{"formula": "tantalum tungsten molybdenum selenide Ta₂WMoSe₈", "sg": "P3m1", "xc": "rVV10", "bulk modulus [GPa]": 49}
{"formula": "intermetallic TiPtAuAg", "sg": "I-4m2", "xc": "PET-MAD-S 1.6 (machine-learned potential)", "bulk modulus [GPa]": 158}
{"formula": "intermetallic Nb₅Pb", "sg": "Cmmm", "xc": "PET-OMAD-S (machine-learned potential)", "bulk modulus [GPa]": 151}
{"formula": "intermetallic TaRh₂Cu", "sg": "Pmmm", "xc": "DFT (PBEsol)", "bulk modulus [GPa]": 241}
{"formula": "Ga₂AlN₂Sb", "sg": "Cm", "xc": "DFT (PBEsol)", "bulk modulus [GPa]": 95}
{"formula": "AgGa4AlS8", "sg": "P-42m", "xc": "SevenNet-l3i5+D3(BJ) (machine-learned potential)", "bulk modulus [GPa]": 42}
{"formula": "calcium gold aluminum silicide Ca₃AuAl₃Si₂", "sg": "P-62m", "xc": "DFT (PBEsol)", "bulk modulus [GPa]": 74}
{"formula": "Li₂Ni₄AsP₃", "sg": "Amm2", "xc": "PET-OMat-S (machine-learned potential)", "bulk modulus [GPa]": 113}
{"formula": "GdNiAs", "sg": "P63/mmc", "xc": "SevenNet-0 (machine-learned potential)", "bulk modulus [GPa]": 100}
{"formula": "Mn₂OSe", "sg": "I-42d", "xc": "DFT (PBEsol)", "remark": "not the ground state", "bulk modulus [GPa]": 53}
{"formula": "GaAl₃PN₃", "sg": "Pm", "xc": "PET-OMAD-S (machine-learned potential)", "bulk modulus [GPa]": 149}
{"formula": "intermetallic TiPtCu₄", "sg": "F-43m", "xc": "DFT (PBEsol)", "bulk modulus [GPa]": 193}
{"formula": "SrCaPb2TeSe3", "sg": "Pm", "xc": "DFT (PBEsol)", "bulk modulus [GPa]": 48}
{"formula": "BaMnSO", "sg": "P2₁/m", "xc": "PET-OMat-S (machine-learned potential)", "bulk modulus [GPa]": 51}
{"formula": "SiN₃Cl", "sg": "P2₁/m", "xc": "r2SCAN meta-GGA", "bulk modulus [GPa]": 8}
{"formula": "LuScCCl2", "sg": "P2/m", "xc": "rVV10", "remark": "doubtful: it relaxed to a cell whose proportions differ from the given one's by over 8%", "bulk modulus [GPa]": 48}